HSE06 on r2SCAN geometries predicts that an In atom (bonded to 6 O; 2.83 Å from the defect) at an O vacancy holding two H (charge +2; as one H on metal and a hydroxyl; the missing O was bonded to 1 In, 1 Ga and 2 Zn; nearest metals Ga at 1.9 Å, Zn at 2.1 Å, Zn at 2.5 Å, In at 2.6 Å and Ga at 3.5 Å) in a-InGaZnO₄ cooled at a rate of 3 × 10¹² K/s (remark: such values missed their lab check, which had only other elements; a learned potential made the glass; includes a lasting rearrangement of the glass) has an indium-115 quadrupolar coupling C_Q of 105 MHz.

LAK on r2SCAN geometries predicts that an In atom (bonded to 5 O; 2.89 Å from the defect) at an O vacancy holding two H (charge 0; as two H on metals; the missing O was bonded to 4 In; nearest metals In at 2.0 Å, In at 2.1 Å, In at 2.9 Å, In at 3.2 Å and In at 3.6 Å) in amorphous In2O3 (remark: such values missed their lab check, which had only other elements; a learned potential made the glass; the structure isn't a minimum in HSE06) has an indium-115 quadrupolar coupling C_Q of 274 MHz.

HSE06 on r2SCAN geometries gives an In atom (bonded to 6 O; 2.92 Å from the defect) at interstitial H (charge -1; as H on metal; nearest metals Zn at 1.6 Å, Zn at 1.9 Å, In at 2.9 Å, Zn at 3.0 Å and Zn at 3.0 Å) in amorphous In-Zn oxide (In:Zn = 1:3) (remark: such values missed their lab check, which had only other elements; a learned potential made the glass; usually not the lowest form at this charge) an indium-115 quadrupolar coupling C_Q of -241 MHz.

HSE06 on r2SCAN geometries gives an In atom (bonded to 6 O at 2.05 to 2.64 Å) in amorphous In-Ga-Zn oxide (In:Ga:Zn = 4:1:1) (defect-free, quenched sample 4) (remark: such values missed their lab check, which had only other elements; a learned potential made the glass) an indium-115 quadrupolar coupling C_Q of 248 MHz.

r2SCAN predicts that an In atom (neighbours O at 2.04, 2.14, 2.23 and 2.31 Å; H at 1.86 Å; nearest metal In at 3.13 Å; 1.86 Å from the defect) at an O vacancy holding two H (charge 0; as two H on metals; the missing O was bonded to 3 In and 1 Zn; nearest metals In at 2.0 Å, In at 2.2 Å, In at 2.3 Å, Zn at 3.1 Å and Ga at 3.6 Å) in a-InGaZnO (In:Ga:Zn = 2:1:1) (remark: such values missed their lab check, which had only other elements; a learned potential made the glass) has an indium-115 quadrupolar coupling C_Q of -334 MHz and an asymmetry parameter of the nuclear quadrupole interaction of 0.28.

HSE06 on r2SCAN geometries gives an In atom (bonded to 6 O; 2.68 Å from the defect) at interstitial H (charge -1; as a hydroxyl; nearest metals Ga at 2.3 Å, In at 2.7 Å, In at 2.7 Å, Zn at 3.1 Å and In at 3.2 Å) in a-InGaZnO (In:Ga:Zn = 3:1:2) (remark: such values missed their lab check, which had only other elements; a learned potential made the glass; metals trap two of the electrons, and in HSE06 such forms are almost never as stable as charge +1; includes a lasting rearrangement of the glass) an indium-115 quadrupolar coupling C_Q of 189 MHz.

r2SCAN gives an In atom (bonded to 6 O at 2.10 to 2.21 Å) in a-InGaZnO (In:Ga:Zn = 4:2:3) (defect-free, quenched sample 4) (remark: such values missed their lab check, which had only other elements; a learned potential made the glass) an indium-115 quadrupolar coupling C_Q of 116 MHz and an asymmetry parameter of the nuclear quadrupole interaction of 0.58.

HSE06 on r2SCAN geometries gives an In atom (bonded to 5 O; 3.31 Å from the defect) at interstitial H (charge -1; as H on metal; nearest metals Zn at 1.6 Å, In at 2.1 Å, Ga at 2.7 Å, In at 2.8 Å and In at 3.3 Å) in amorphous In-Ga-Zn oxide (In:Ga:Zn = 2:2:1) (remark: such values missed their lab check, which had only other elements; a learned potential made the glass; usually not the lowest form at this charge; includes a lasting rearrangement of the glass) an indium-115 quadrupolar coupling C_Q of -206 MHz.